{"formula": "ZrScBC2", "sg": "Cmcm", "xc": "DFT-PBEsol", "energy of formation [eV per atom]": -0.68}
{"formula": "HfO₂", "case": "slab cut parallel to the (001) plane, thickness ≈ 8 Å, Ta substituted for the outermost Hf", "xc": "DFT (LDA)", "electron affinity [eV]": 3.29}
{"formula": "CsCl-type FeTi", "case": "neutral titanium vacancy (V_Ti), Ti-rich environment, 32 atoms per supercell", "xc": "DFT-r2SCAN", "remark": "doubtful: it includes the strain energy of another functional's geometry", "defect formation energy [eV]": 4.46}
{"formula": "Cl₆CoIr", "case": "molybdenum atom occupying an iridium lattice site (Mo_Ir) in a sheet, 1 of 4 replaced", "xc": "DFT-PBE", "ionization potential [eV]": 6.04}